| formula | case | method | remark | result |
|---|---|---|---|---|
| the aqueous cleavage of the Ga-O bond of GaCl2(H2O)-OGa(OH)2(H2O) (a cluster model of Ga2O3) by HF | 3 further explicit waters, etchant at 1 mol/L, a path on which the metal first binds the new group | r²SCAN-D4/SMD//B3LYP-D4 | this method missed its lab check; the metal has fewer neighbors than in many solids, so may react far more easily than its film; the metal may hold too few waters; ωB97M-V's barriers on metals are below measured ones; forms with a further bridge, which can be much lower, were left out | overall free-energy barrier ΔG‡ (25 °C, largest climb from the reactants or any earlier minimum) 24.9 kJ mol⁻¹; common logarithm of the transition-state theory (TST) rate per bond per second in 1 molar etchant at 25 °C 8.4 |
| the aqueous oxidation of the Cd-Te bond of Cd(OH)(H2O)2-TeH (a cluster model of CdTe) by H2O2 | 3 further explicit waters, etchant at 1 mol/L, a second alternative to the lowest path found, multistep oxidation | ωB97M-V/C-PCM//B3LYP-D4 | this method missed its lab check; rough, as a constrained structure stands in for a saddle; probably too high, as this functional overestimates saddles with a long O-O bond; the metal has fewer neighbors than in many solids, so may react far more easily than its film; the metal may hold too few waters; ωB97M-V's barriers on metals are below measured ones | overall free-energy barrier ΔG‡ (25 °C, largest climb from the reactants or any earlier minimum) 104.9 kJ mol⁻¹ |
| wet-etch reaction in which liquid water breaks the Ge-Ge bond of germanium modeled as a Ge(GeH3)(OH)2-GeH3 cluster | no further explicit waters, etchant at 1 mol/L, an alternative to the lowest path found, direct path with no adduct | PBE0-D3(BJ)/SMD//B3LYP-D4 | this method missed its lab check; ωB97M-V's barriers for Ge and SiGe are far above those from measured etch rates | overall free-energy barrier ΔG‡ (25 °C, largest climb from the reactants or any earlier minimum) 169.6 kJ mol⁻¹ |
| attack of aqueous HCl that severs the Zn–O bond of Zn(OH)(H2O)2–OSn(OH)3 (a molecular model of indium, gallium, zinc or tin oxides such as IGZO or ITO) | 1 M pre-complexed etchant, +3 explicit H2O, new metal-ligand bond forms first | ωB97M-V/SMD//B3LYP-D4 | this method missed its lab check; the metal has fewer neighbors than in many solids, so may react far more easily than its film; the metal may hold too few waters; ωB97M-V's barriers on metals are below measured ones; forms with a further bridge, which can be much lower, were left out | overall free-energy barrier ΔG‡ (25 °C, largest climb from the reactants or any earlier minimum) 30.1 kJ mol⁻¹; lg(k/s⁻¹) per bond from Eyring theory at 25 °C and c(preassociated etchant) = 1 mol/L 7.5 |
| aqueous etch step in which HF breaks the Si-O bond of the Zr-silicate cluster SiF3-OZr(OH)3 | explicit solvation by 3 further H2O, 1 mol dm⁻³ etchant, by an associative mechanism | PBE0-D3(BJ)/SMD//B3LYP-D4 | this method missed its lab check; the metal has fewer neighbors than in many solids, so may react far more easily than its film; the metal may hold too few waters; forms with a further bridge, which can be much lower, were left out | overall free-energy barrier ΔG‡ (25 °C, largest climb from the reactants or any earlier minimum) 39.4 kJ mol⁻¹; common logarithm of the transition-state theory (TST) rate per bond per second in 1 molar etchant at 25 °C 5.9 |
| NH3-assisted hydrolysis of the Si–Ge bond in the SiGe cluster model SiH(GeH3)2-GeH3 in aqueous solution | 1 M etchant, +3 explicit H2O, direct reaction, no adduct formed | LC-ωPBE-D3(BJ)/SMD//B3LYP-D4 | this method missed its lab check; ωB97M-V's barriers for Ge and SiGe are far above those from measured etch rates | overall free-energy barrier ΔG‡ (25 °C, largest climb from the reactants or any earlier minimum) 83.2 kJ mol⁻¹; common logarithm of the transition-state theory (TST) rate per bond per second in 1 molar etchant at 25 °C -1.8 |
| aqueous cleavage of the Si-O bond of Si(OH)2-O in the ring Si(OH)2O(SiH2O)4 (a cluster model of SiO2) by HO2⁻ (keeping its O-O bond) | explicit solvation by 3 further H2O, 1 mol dm⁻³ etchant, by an associative mechanism | r²SCAN-D4/SMD//B3LYP-D4 | this method missed its lab check | overall free-energy barrier ΔG‡ (25 °C, largest climb from the reactants or any earlier minimum) 55.0 kJ mol⁻¹; common logarithm of the transition-state theory (TST) rate per bond per second in 1 molar etchant at 25 °C 3.2 |
| reaction of SiH2F-SiH3 with H2O2/HCl in water (Si-Si bond oxidation, silicon cluster model) | 3 additional explicit water molecules, 1 M preassociated etchant, single-step oxidation | ωB97M-V/SMD//B3LYP-D4 | this method missed its lab check | overall free-energy barrier ΔG‡ (25 °C, largest climb from the reactants or any earlier minimum) 93.5 kJ mol⁻¹; lg(k/s⁻¹) per bond from Eyring theory at 25 °C and c(preassociated etchant) = 1 mol/L -3.6 |